Computed values

Crystal, Method, Shortest distance across [Å], Interface dipole [eV]
monoclinic CuAl(11-2)/hexagonal WS2(0001) stack, r²SCAN+rVV10, 2.30, -0.07